Calculations on AlN (space group P63/mmc) (started as NiAs type) with PET-OMat-S (machine-learned potential) yield an E<sub>f</sub> of -1.13 eV/atom. Experiment gives AlN (P63mc) a formation enthalpy of -76.1 kcal/mol, or -1.65 eV/atom (298 K, dissociation pressure).
With AM05, we obtain for Zr3Co3GeSi2 (space group P-6) an E<sub>f</sub> of -0.84 eV/atom.
Calculations on Sn<sub>4</sub>S<sub>3</sub>Se<sub>4</sub>Te (space group P3m1) with rev-vdW-DF2 yield an E<sub>f</sub> of -0.34 eV/atom.
Calculations on W3Nb (space group Pm-3m) with r²SCAN yield an E<sub>f</sub> of 0.54 eV/atom.
Calculations on VNbTa<sub>2</sub>Si<sub>4</sub> (space group Pmmm) with PET-OMAD-S (machine-learned potential) yield an E<sub>f</sub> of -0.32 eV/atom.
With r²SCAN, we obtain for AuInSe2 (space group I4/mcm) an E<sub>f</sub> of -0.07 eV/atom.
Calculations on TiTaSe2Te2 (space group P-6m2) with GGA-PBE (remark: doubtful: it includes the strain energy of another functional's geometry) yield an E<sub>f</sub> of -0.73 eV/atom.
Calculations on In<sub>2</sub>MoKF<sub>6</sub> (space group Fm-3m) with GGA-PBE yield an E<sub>f</sub> of -2.10 eV/atom.
Calculations on TiHfPb<sub>2</sub>O<sub>6</sub> (space group P4/mmm) with MACE-MPA-0+D3(BJ) (machine-learned potential) yield an E<sub>f</sub> of -2.62 eV/atom.
With DFT-LDA, we obtain for NbWMo2Te8 (space group P-6m2) (remark: doubtful: it includes the strain energy of another functional's geometry) an E<sub>f</sub> of -0.20 eV/atom.
With SevenNet-0 (machine-learned potential), we obtain for SnFeNa (space group P6<sub>3</sub>/mmc) (remark: not the ground state) an E<sub>f</sub> of 0.34 eV/atom.
Calculations on PbGe (space group P6<sub>3</sub>/mmc) with PET-MAD-S 1.6 (machine-learned potential) (remark: doubtful: it relaxed to a cell whose proportions differ from the given one's by over 8%) yield an E<sub>f</sub> of 0.38 eV/atom.